Simulation summary

optB86b-vdW predicts that Al5AsSb4 [P4/mmm] (remark: doubtful: it includes the strain energy of another functional's geometry) has a formation energy per atom of 0.18 eV/atom.
rev-vdW-DF2 gives PtSnSe4 [P21/m, no. 11] a formation energy per atom of -0.37 eV/atom.
DFT-r2SCAN predicts that Hf2NbCN2 [Imm2] has a formation energy per atom of -1.55 eV/atom.
DFT-r2SCAN gives Al2GaSrAs [P3m1, no. 156] a formation energy per atom of -0.51 eV/atom.
DFT (LDA) gives CdSc2S4 [I-4] a formation energy per atom of -1.39 eV/atom.
PBE+rVV10L predicts that Al4Co3 [C2/m, no. 12] (remark: doubtful: it includes the strain energy of another functional's geometry) has a formation energy per atom of -0.21 eV/atom.
DFT-r2SCAN predicts that TiNbTa2Si4 [Pmm2, no. 25] has a formation energy per atom of -0.33 eV/atom.
RPBE gives CuAgWTi [P4mm, no. 99] a formation energy per atom of 0.25 eV/atom.
DFT-PBEsol gives MoW2NbSi8 [Cmmm, no. 65] a formation energy per atom of -0.52 eV/atom.
DFT-r2SCAN predicts that WTa6Ge7 [C2/m, no. 12] has a formation energy per atom of 0.06 eV/atom.
DFT-PBEsol gives Ti4Ni7Ge6 [Im-3m] a formation energy per atom of -0.57 eV/atom.
As measured, CsI (Pm-3m) has a formation enthalpy of -349 kJ/mol, or -1.81 eV/atom (cubic). DFT-PBE predicts that cubic CsI has a formation energy per atom of -1.63 eV/atom.
DFT-PBEsol gives Al3Sc5N8 [P-6m2, no. 187] (P-6m2 order with 75% unlike pairs) a formation energy per atom of -1.61 eV/atom.
DFT-r2SCAN gives Zn2Nb [Fd-3m, no. 227] a formation energy per atom of -0.23 eV/atom.
DFT-PBE gives ZrGe [Fm-3m, no. 225] a formation energy per atom of -0.76 eV/atom.
DFT-PBEsol gives SnPb2S2Te [Immm, no. 71] a formation energy per atom of -0.42 eV/atom.